Calculated properties

Fe$_{5}$Ge in P-3m1, no. 164; Meep, on r2SCAN; wire-grid extinction ratio at 365 nm: 32.1 dB; wire-grid transmittance at 365 nm: 66 %
Y$_{4}$Bi$_{3}$Te in I4/mmm, no. 139; Meep, on r2SCAN; wire-grid extinction ratio at 365 nm: 28.2 dB; wire-grid transmittance at 365 nm: 65 %
Rh$_{2}$VSn in I4/mmm, no. 139; Meep, on r2SCAN; wire-grid extinction ratio at 365 nm: 36.3 dB; wire-grid transmittance at 365 nm: 66 %
LiTi$_{4}$N$_{5}$ in I4/m, no. 87; Meep, on r2SCAN; wire-grid extinction ratio at 365 nm: 17.2 dB; wire-grid transmittance at 365 nm: 72 %